crystal & symmetry & case & functional & result & observed \\
\hline
Ba3Zn2Sn2 & No. 12 & - & HSE06 hybrid DFT & density of states within about 0.4 eV of the Fermi energy 0.442 states/eV per atom & - \\
PbSiGe2 & No. 38 & - & DFT-LDA & density of states within about 0.4 eV of the Fermi energy 0.124 states/eV per atom & - \\
hcp Ru & No. 194 & substitutional Mn, 1/36 substitution & r2SCAN meta-GGA & density of states within about 0.4 eV of the Fermi energy 0.768 states/eV per atom & - \\
La5YAs6 & C2/m & neutral As vacancy (site 2 of 2), 36-atom cell & r²SCAN+SOC & density of states within about 0.4 eV of the Fermi energy 0.246 states/eV per atom & - \\
Ca2Cu2Sn & C2/c & - & DFT-LDA & density of states within about 0.4 eV of the Fermi energy 0.390 states/eV per atom & - \\
InAuNiSn & P3m1 & - & HSE06 hybrid DFT & density of states within about 0.4 eV of the Fermi energy 0.360 states/eV per atom & - \\
ordered In0.5Al0.5P0.75Sb0.25 & No. 160 & As atom occupying a Sb lattice site, 1/4 substitution & r2SCAN meta-GGA & density of states within about 0.4 eV of the Fermi energy 0.037 states/eV per atom & - \\
Zr5Te4 & I4/m & V substituting for Zr (12-fold site), 1 in 15 & DFT-LDA & density of states within about 0.4 eV of the Fermi energy 0.646 states/eV per atom & - \\
BaPd4SnP2 & No. 123 & neutral Pd-site vacancy, 32 atoms per supercell & r²SCAN+SOC & density of states within about 0.4 eV of the Fermi energy 0.523 states/eV per atom & - \\
Y5Hf3As8 & No. 166 & Sb atom occupying an As lattice site (next to 3 Hf and 3 Y), 1/16 substitution & r2SCAN meta-GGA & density of states within about 0.4 eV of the Fermi energy 0.307 states/eV per atom & - \\
V9W2 & No. 12 & - & r2SCAN meta-GGA & density of states within about 0.4 eV of the Fermi energy 1.345 states/eV per atom & - \\
LaAg2Al2 & No. 139 & Pb atom occupying an Ag lattice site, 1/10 substitution & r²SCAN+SOC & density of states within about 0.4 eV of the Fermi energy 0.490 states/eV per atom & - \\
Rh2PtSn & No. 123 & neutral Rh-site vacancy, 32 atoms per supercell & r2SCAN meta-GGA & density of states within about 0.4 eV of the Fermi energy 0.808 states/eV per atom & - \\
B2 MnPd & No. 221 & - & HSE12s & density of states within about 0.4 eV of the Fermi energy 0.358 states/eV per atom; maximum atom-resolved spin moment 4.654 Bohr magnetons & MnPd (CuAuI type, P4/mmm): ordered moment = 4.4 μB (for Mn, 298 K, neutron diffraction) \\
La2Rh3AuGa4 & No. 115 & neutral Ga-site vacancy (site 1 of 3), 30 atoms per supercell & r²SCAN+SOC & density of states within about 0.4 eV of the Fermi energy 0.606 states/eV per atom & - \\
Au5In & No. 10 & neutral In-on-Au antisite defect (site 2 of 3), 36 atoms per supercell & DFT (PBEsol) & density of states within about 0.4 eV of the Fermi energy 0.291 states/eV per atom & - \\